- La2TiRh4As3 in P-4m2: r²SCAN resistivity times mean free path along worst axis 34.7 ×10⁻¹⁶ Ω m²
- Y4Pd2O in P21/m: r²SCAN resistivity times mean free path along worst axis 37.3 ×10⁻¹⁶ Ω m²
- CaGe3 in R-3m: r²SCAN resistivity times mean free path along worst axis 20.9 ×10⁻¹⁶ Ω m²
- CaPdCd in Pnma: r²SCAN resistivity times mean free path along worst axis 17.1 ×10⁻¹⁶ Ω m²
- CaAg2Ge in Cm: r²SCAN resistivity times mean free path along worst axis 39.4 ×10⁻¹⁶ Ω m²
- CaPdCuAl in R3m: r²SCAN resistivity times mean free path along worst axis 22.1 ×10⁻¹⁶ Ω m²
- Fe2Ni9Rh in P4/mmm: r²SCAN resistivity times mean free path along worst axis 10.1 ×10⁻¹⁶ Ω m², spin polarisation of current 65 %
- LaTaGe3 in P6_3/mmc: r²SCAN resistivity times mean free path along worst axis 23.6 ×10⁻¹⁶ Ω m²
- Sc3Mg2Zr3 in Immm: r²SCAN resistivity times mean free path along worst axis 64.4 ×10⁻¹⁶ Ω m²
- KYCuS3 in P2_1/m: r2SCAN+rVV10 resistivity times mean free path along worst axis 252 ×10⁻¹⁶ Ω m²
- HoMnSi in Pnma: r²SCAN resistivity times mean free path along worst axis 30.9 ×10⁻¹⁶ Ω m²
- Y4Ni2InSi4 in C2/m: r²SCAN resistivity times mean free path along worst axis 49.1 ×10⁻¹⁶ Ω m²